DFT results

* Be2MgP2 [P-3m1, No. 164]: r2SCAN average Bader volume of Mg 5.8 Å^3, average Bader volume of Be 2.2 Å^3, average Bader volume of P 30.6 Å^3
* PtMn2N [Pmmn, No. 59]: r2SCAN EFG V_zz (N) 0.83 ×10²¹ V/m², (V_xx − V_yy)/V_zz at the N site 0.96, N NQCC (absolute value) 0.410 MHz, highest-frequency N NQR line 0.405 MHz
* InCaSr2O [P4/mmm, No. 123]: r2SCAN+rVV10 C11 72.7 GPa, C12 25.3 GPa, C13 35.3 GPa, C33 91.4 GPa, C44 45.8 GPa, C66 32.2 GPa
* RhCaF6 [P312, No. 149]: r2SCAN 4d-projected electron count per Rh site in the occupied bands 6.6, centroid of the occupied Rh 4d PDOS (E_VBM = 0) -3.30 eV, 2p-projected electron count per F site in the occupied bands 5.6, centroid of the occupied F 2p PDOS (E_VBM = 0) -3.65 eV
* SrMnAuP [P4/nmm]: r2SCAN largest sphere-integrated spin magnetisation 3.60 μB
* Ga3AuPt4Ca2 [P-4m2, No. 115]: r2SCAN ⟨q_Bader⟩(Ca) 1.47 e, ⟨q_Bader⟩(Pt) -1.02 e, ⟨q_Bader⟩(Au) -0.48 e, ⟨q_Bader⟩(Ga) 0.55 e
* RaLi2SiS4 [I-42m, No. 121]: HSE06 computed electronic band gap 3.83 eV
* Cs2MgSnBr6 [Fm-3m]: r2SCAN+rVV10 volume per atom 34.5 Å³/atom
* FeTaZr2 [P4mm, No. 99]: r2SCAN Ta-projected spin moment magnitude from a calculation with spin-orbit coupling 0.23 μB, Fe-projected spin moment magnitude from a calculation with spin-orbit coupling 1.78 μB, total spin magnetic moment with spin-orbit coupling 1.31 μB per formula unit
* Pt2IrRhLa6 [R3, No. 146]: r2SCAN D(E_F) 0.73 per eV per atom
* infinite-layer CuBaO2: HSE06 m_e* (lightest direction) 0.34 m₀, m_e* (heaviest direction) 0.41 m₀, electron DOS mass m_de 0.39 m₀, effective density of states in the conduction band at 300 K 6e+18 cm⁻³, effective mass of a hole (m*_h) 0.69 m₀, smallest eigenvalue of the hole effective mass tensor 0.46 m₀
* V5Sb [Cmmm, No. 65]: r2SCAN (remark: metallic, and in good metals electrons carry most of the heat) Pugh's ratio B/G 1.97, longitudinal sound velocity v_L 5.89 km/s, speed of sound (transverse waves) 3.24 km/s, average speed of sound 3.62 km/s, characteristic Debye temperature Θ 441 K, κ_ph,min 1.2 W/(m K)